Ga4TeSe2S (P3m1) by r²SCAN+D3(BJ) → a-axis length 3.794 Å, c-axis lattice parameter 16.12 Å